First-principles data

At the DFT (r2SCAN) level, a Zn atom (bonded to 4 O; 2.97 Å from the defect) at interstitial H (charge +1; as a hydroxyl; nearest metals Zn at 2.3 Å, Ga at 2.5 Å, In at 2.6 Å, Zn at 2.8 Å and In at 2.9 Å) in amorphous InGaZnO4 of low density (5.53 g/cm³) (remark: such values missed their lab check; a learned potential made the glass) shows a quadrupole coupling C_Q of ⁶⁷Zn of 4.5 MHz and a field-gradient asymmetry η of 0.76. At the LAK on r2SCAN geometries level, a Zn atom (bonded to 4 O; 3.27 Å from the defect) at interstitial H (charge +1; as a hydroxyl; nearest metals Zn at 2.5 Å, Zn at 2.7 Å, In at 2.7 Å, Zn at 2.7 Å and Ga at 2.8 Å) in In-Ga-Zn oxide (amorphous, 1:3:6 metal atomic ratio) (remark: such values missed their lab check; a learned potential made the glass; includes a lasting rearrangement of the glass) shows a quadrupole coupling C_Q of ⁶⁷Zn of -17.3 MHz. According to LAK on r2SCAN geometries, a Zn atom (neighbours O at 1.92, 1.94 and 1.96 Å; H at 1.72 Å; nearest metal Zn at 2.87 Å; 1.72 Å from the defect) at an O vacancy holding one H (charge +1; as H on metal; the missing O was bonded to 2 In and 2 Zn; nearest metals Zn at 1.8 Å, Zn at 1.9 Å, In at 2.2 Å, In at 2.6 Å and Ga at 3.4 Å) in In-Ga-Zn oxide (amorphous, 2:1:2 metal atomic ratio) (remark: such values missed their lab check; a learned potential made the glass) has a quadrupole coupling C_Q of ⁶⁷Zn of 21.3 MHz and a field-gradient asymmetry η of 0.57. At the DFT (r2SCAN) level, a Zn atom (bonded to 4 O at 1.85 to 2.27 Å) in Ga-Zn-O in the amorphous phase (Ga:Zn at. ratio 1:2) (quenched sample no. 1, free of defects) (remark: such values missed their lab check; a learned potential made the glass) shows a quadrupole coupling C_Q of ⁶⁷Zn of -35.0 MHz and a field-gradient asymmetry η of 0.50. According to LAK on r2SCAN geometries, a Zn atom (with a share of the trapped electrons; neighbours O at 1.96, 2.01 and 2.06 Å; nearest metal Zn at 2.48 Å; 3.6 Å from the defect) at interstitial H (charge -1; as a hydroxyl; nearest metals Zn at 2.4 Å, Zn at 2.5 Å, In at 2.6 Å, Zn at 2.7 Å and In at 2.9 Å) in In-Zn-O in the amorphous phase (In:Zn at. ratio 1:5) (remark: such values missed their lab check; a learned potential made the glass; it may ionize in a larger cell; metals trap two of the electrons, and in HSE06 such forms are almost never as stable as charge +1) has a quadrupole coupling C_Q of ⁶⁷Zn of -11.6 MHz and a field-gradient asymmetry η of 0.14. At the HSE06 on r2SCAN geometries level, a Zn atom (bonded to 4 O; 3.56 Å from the defect) at an O vacancy holding two H (charge +2; as one H on metal and a hydroxyl; the missing O was bonded to 3 In and 1 Zn; nearest metals Zn at 2.1 Å, In at 2.1 Å, In at 2.2 Å, In at 2.7 Å and Zn at 2.8 Å) in In-Zn-O in the amorphous phase (In:Zn at. ratio 1:3) (remark: such values missed their lab check; a learned potential made the glass) shows a quadrupole coupling C_Q of ⁶⁷Zn of 20.8 MHz. At the LAK on r2SCAN geometries level, a Zn atom (bonded to 4 O and 1 H; to 4 O without the defect; 1.83 Å from the defect) at interstitial H (charge -1; as H on metal; nearest metals Zn at 1.7 Å, Zn at 1.8 Å, Ga at 2.2 Å, Zn at 2.9 Å and Zn at 3.1 Å) in In-Ga-Zn oxide (amorphous, 1:1:2 metal atomic ratio) (remark: such values missed their lab check; a learned potential made the glass; usually not the lowest form at this charge; includes a lasting rearrangement of the glass) shows a quadrupole coupling C_Q of ⁶⁷Zn of 27.4 MHz.